Computed values

Crystal & Space group & Theory & Result \\
\hline
V(C4O4)F·2H2O & P21/c & r2SCAN+U+rVV10 & average Bader volume of V 7.8 Å3; average Bader volume of H 1.7 Å3; average Bader volume of C 7.7 Å3; average Bader volume of O 16.6 Å3; average Bader volume of F 14.1 Å3 \\
Rb2NaCeF6 & I4/m & r2SCAN+U & average Bader volume of Rb 26.4 Å3; average Bader volume of Na 8.0 Å3; average Bader volume of Ce 17.8 Å3; average Bader volume of F 17.5 Å3 \\
Ti2PdC (titanium palladium carbide) & R3m & DFT-r2SCAN & average Bader volume of Ti 9.4 Å3; average Bader volume of Pd 21.0 Å3; average Bader volume of C 12.6 Å3 \\
Mg-Hf-Ru compound MgHf3Ru4 & P4/mmm & DFT-r2SCAN & average Bader volume of Mg 5.3 Å3; average Bader volume of Hf 12.7 Å3; average Bader volume of Ru 21.9 Å3 \\